Computed values

Compound; System; Method; Remark; Harmonic wavenumber [cm-1]
hydroxylated α-cristobalite SiO₂(101) (single silanols, 4.9 OH/nm²); band of the Si-O stretch of OH bonded to Hf and Si (one mode per cell) at the reacting site before the step O-Hf(OMe)3* + H2O → O-Hf(OH)(OMe)2* + MeOH (earlier: Hf(OMe)4 monomer binds at O-H and loses OMe as MeOH), slab model with a cell area of 1.6 nm²; DFT (PBEsol); such values missed their lab check in r2SCAN+rVV10; 835